First-principles data

1. rhombohedral Ba3W2O9 (space group No. 166): HSE06 theoretical E_gap 4.2 eV
2. tetragonal Mn2Co4In3Ga3 (space group No. 139): PBEsol+DMFT long-time d-shell moment in the paramagnet (maximum over sites) 2.868 Bohr magnetons, maximum instantaneous local moment of a d shell 3.178 Bohr magnetons
3. monoclinic ZrSn2Se6 (space group No. 12): LDA ΔH_f -0.6 eV/atom
4. monoclinic La4RuIrAg2 (space group No. 6): HSE06 cell volume per atom 27 Å³/atom
5. Hg4SeTe3 (space group R3m): PET-OMAD-S (machine-learned potential) ΔH_f -0.1 eV/atom
6. SnSi3 (space group Pmma), -3% uniaxial strain along [001]: WC theoretical E_gap 0.0 eV
7. trigonal CsRbZn2Sb2 (space group No. 164): PBEsol second-order elastic constant C13 7.96 GPa, second-order elastic constant C33 36.39 GPa, second-order elastic constant C44 12.06 GPa, Poisson's ratio (Voigt–Reuss–Hill average) 0.225, polycrystalline longitudinal sound velocity 3.281 km/s, S-wave velocity of the polycrystalline material 1.956 km/s
8. Ca4SnP (space group P4/mmm): PET-MAD-S 1.6 (machine-learned potential) cell volume per atom 31 Å³/atom
9. Ir2CoCuAl4 (space group C222): PBEsol+SOC theoretical E_gap 0.0 eV
10. Na2ZnSnTe4 (space group I-4): r2SCAN+rVV10 ΔH_f -0.6 eV/atom
11. monoclinic ordered Hf0.75Zr0.25Ge (space group No. 8): TM electronic density of states near the Fermi level (within about 0.4 eV) 0.363 states/eV per atom
12. CaCd2ZnSe4 (space group R3m): r2SCAN+D3(BJ) (remark: without LO-TO splitting) highest Γ-point phonon frequency 263 cm^-1
13. orthorhombic Cs5NaH4F2 (space group No. 65): SevenNet-l3i5 (machine-learned potential) Debye temperature from elastic constants 160.5 K
14. PdP2O6 (space group Pmna): r2SCAN static dielectric constant ε_0 5
15. Mo3S4Se2 (space group Cm), on the lattice of Hf3S4Se2: optB88-vdW net magnetization 0.2 μB per atom
16. HfCu (space group Cmme): HSE06 cell volume per atom 17 Å³/atom